MgSc2Pd4Sn [R-3m] by r²SCAN → heat of formation -0.88 eV atom⁻¹
Zr4Pd3PtGe4 [Pm] by PBEsol → heat of formation -1.01 eV atom⁻¹
Sc6ON4 [C2/m] by SevenNet-l3i5 (machine-learned potential) → heat of formation -1.99 eV atom⁻¹
barium strontium niobium oxide BaSrNb4O12 [P2/m] by r²SCAN → heat of formation -3.17 eV atom⁻¹